{"formula": "bare InP(110)", "case": "reaction NH3 → NH2* + H* (dissociative adsorption), 1.47 nm² cell", "xc": "transition-state theory on HSE06-D3(BJ)//r2SCAN+rVV10", "remark": "r2SCAN+rVV10 missed its lab check on barriers", "base-10 logarithm of the per-site rate (s⁻¹, per free site) of barrier crossing from the gas at 1 Torr and 300 °C": -5.6, "base-10 logarithm of the per-site rate (s⁻¹, per free site) of barrier crossing from the gas at 1 Torr and 400 °C": -4.4, "log10(k/s⁻¹) from the adsorbed state at 100 °C": -15.0, "log10(k/s⁻¹) from the adsorbed state at 200 °C": -9.2, "log10(k/s⁻¹) from the adsorbed state at 300 °C": -5.5, "log10(k/s⁻¹) from the adsorbed state at 400 °C": -2.8}
{"formula": "a-SiO2 with a surface fluorine concentration of 4.1 at./nm²", "case": "etch step (*O)2SiF2 + H2O(g) → (*O)SiF2(OH) + *OH (H2O breaking the Si-O back bond; once the site has reacted with 1 HF), at the Si atom initially bonded to two F (1.56, 1.57 Å) and two O (1.60, 1.60 Å), 1.60 Å bond cleaved, 1.45 nm² surface cell", "xc": "transition-state theory on HSE06-D3(BJ)//r2SCAN+rVV10", "remark": "r2SCAN+rVV10 missed its lab check on barriers; one patch of a glass that a learned potential made; one site of one small amorphous model; the surface is metastable, as it has a lower form", "log10 reaction rate (s⁻¹ per free site, from gas, 1 Torr, 25 °C)": -10.5, "log10 reaction rate (s⁻¹ per free site, from gas, 1 Torr, 250 °C)": -5.2, "log10 reaction rate (s⁻¹ per free site, from gas, 1 Torr, 600 °C)": -2.2, "log10(k/s⁻¹) for barrier crossing from the adsorbed state at 25 °C": -5.8, "log10(k/s⁻¹) for barrier crossing from the adsorbed state at 250 °C": 1.9, "log10(k/s⁻¹) for barrier crossing from the adsorbed state at 600 °C": 5.9}
{"formula": "otherwise H-covered Si(001)-2×1", "case": "reaction Si4H10(g) → Si2H5* + Si2H5* (dissociative adsorption) at the two atoms of one dimer (bare Si and bare Si), 2.36 nm² cell", "xc": "transition-state theory on HSE06-D3(BJ)//r2SCAN+rVV10", "remark": "r2SCAN+rVV10 missed its lab check on barriers; a lower path may exist", "base-10 logarithm of the per-site rate (s⁻¹, per free site) of barrier crossing from the gas at 1 Torr and 400 °C": 3.1, "base-10 logarithm of the per-site rate (s⁻¹, per free site) of barrier crossing from the gas at 1 Torr and 600 °C": 2.5, "base-10 logarithm of the per-site rate (s⁻¹, per free site) of barrier crossing from the gas at 1 Torr and 800 °C": 2.1, "base-10 logarithm of the per-site rate (s⁻¹, per free site) of barrier crossing from the gas at 1 Torr and 1000 °C": 1.9, "log10(k/s⁻¹) from the adsorbed state at 400 °C": 8.6, "log10(k/s⁻¹) from the adsorbed state at 600 °C": 9.7}
{"formula": "otherwise Cl-passivated Ge(001)-2×1 surface", "case": "reaction SbH3(g) → SbH2* + H* (dissociative adsorption) at the two atoms of one dimer (bare Ge and bare Ge), surface cell area 2.56 nm²", "xc": "transition-state theory on HSE06-D3(BJ)//r2SCAN+rVV10 with a ωB97M-V cluster correction", "remark": "r2SCAN+rVV10 missed its lab check on barriers", "base-10 logarithm of the per-site rate (s⁻¹, per free site) of barrier crossing from the gas at 1 Torr and 400 °C": 4.0, "base-10 logarithm of the per-site rate (s⁻¹, per free site) of barrier crossing from the gas at 1 Torr and 500 °C": 3.7, "log10(k/s⁻¹) from the adsorbed state at 300 °C": 3.6, "log10(k/s⁻¹) from the adsorbed state at 400 °C": 5.0, "log10(k/s⁻¹) from the adsorbed state at 500 °C": 6.0}